{"formula": "3C-SiC", "sg": "F-43m", "case": "F on C's site, charge +1, F relaxed off the site, no free-carrier scattering, 1e20 defects/cm³", "xc": "r²SCAN + T-matrix and Boltzmann transport", "remark": "this method missed its lab check on dopants that give free carriers; the defect's scattering is probably a little low; may not be converged in the phonon mesh; its structure depends on the supercell's size", "lattice thermal conductivity at 200 K [W/(m K)]": 302, "lattice thermal conductivity at 400 K [W/(m K)]": 167, "lattice thermal conductivity at 600 K [W/(m K)]": 120}